Task: estimate the TASK result for an As dangling bond (backed by one As, one Ga and one In) with added OH near the interface of Al2O3 on As-terminated In0.5Ga0.5As(001) (0.9 Å into the In0.5Ga0.5As from interface 1, the upper As-terminated (001) face of In0.5Ga0.5As against Al2O3) (remark: one site in one model; one charge is only metastable; a lower structure may be missing; the passivant also bonds to other atoms; the passivant doesn't stay bonded at the defect; the defect moves or rebonds away from this site; a nearby site is lower; a lower state of another sort isn't counted; the same calculation in HSE06 missed its lab check).
Answer: transition level above valence band of In0.5Ga0.5As (0/-1) -0.51 eV